First-principles data

amorphous InGaZnO₄ cooled from the melt at 270 K/ps, In atom (with a share of the trapped electrons; neighbours O at 2.09, 2.27, 2.28 and 2.39 Å; nearest metal Zn at 2.77 Å; 1.59 Å from the defect) at an O vacancy (charge 0; the missing O was bonded to 1 In, 1 Ga and 2 Zn; nearest metals In at 1.6 Å, Zn at 1.8 Å, Ga at 2.3 Å, Zn at 2.8 Å and Ga at 3.4 Å)
functional: r2SCAN ΔSCF
remark: not checked against measurements; a learned potential made the glass
core-level In 3d binding-energy shift (relative to its element's mean in the defect-free film): -0.29 eV